First-principles data

crystal; case; functional; remark; ¹⁷O quadrupolar coupling constant C_Q [MHz]
low-density a-InGaZnO4 (ρ = 5.24 g/cm³); O atom (bonded to 1 In and 2 Ga at 1.85 to 2.11 Å), sample 8, generated by quenching, no defect introduced; HSE06 on r²SCAN geometries; "such values missed their lab check; a learned potential made the glass"; 6.07